Simulation summary

Q: What does r2SCAN+U give for Yb2NiRuO6 (space group C2/m)?
A: The nearest-neighbour bond length d(Ru–O) is 1.96 Å, the nearest-neighbour bond length d(Ni–O) is 2.01 Å and the nearest-neighbour bond length d(Yb–O) is 2.23 Å.

Q: What does r2SCAN give for IrRh₃Ca₂Ge₄ (space group P4̄m2)?
A: The nearest-neighbour bond length d(Ir–Ge) is 2.44 Å, the nearest-neighbour bond length d(Rh–Ge) is 2.44 Å and the nearest-neighbour bond length d(Ca–Ge) is 3.21 Å.